Simulation summary

the gas-phase reaction MgCp(SH) → MgCp + SH by PBE0-D3(BJ) => interatomic distance from magnesium to the sulfur atom of the leaving ligand in the reactant 2.295 angstrom, overall Wiberg-Mayer bond order between the leaving ligand and the rest of the complex 0.54, relaxed bond force constant k$_{relaxed}$ for the bond that dissociates 159 N/m, Q$_{Bader}$(L), L = leaving ligand, reactant geometry -0.81 e, ΔE$_{elec}$ for dissociation into unrelaxed fragments 355 kJ mol⁻¹